{"formula": "clean iridium (111) surface", "case": "reaction RuCp2 → C10H9Ru* + H* (dissociative adsorption), 1.02 nm² surface cell", "xc": "r2SCAN+rVV10", "remark": "the saddle may be that of another motion", "TS bond length of the H–C bond that is cleaved [Å]": 1.11, "νi(TS), lower bound [cm-1]": 42}